Crystal  Case  Method  Remark  Stable charge state throughout the Si band gap [e]
Hf on Si's site near the interface of SiO2 on Si(001) (model 3)  1.7 Å into the amorphous SiO2 from interface 2, at a site bonded to 4 O  r²SCAN  one site in one model; shallow levels aren't counted  0.00